Computed values

compound; symmetry; functional; magnetic moment [μ_B/atom]
MoYO₄; I4₁/a, No. 88; r2SCAN meta-GGA; 0.00
RbLaF4; I41/amd; r2SCAN meta-GGA; 0.00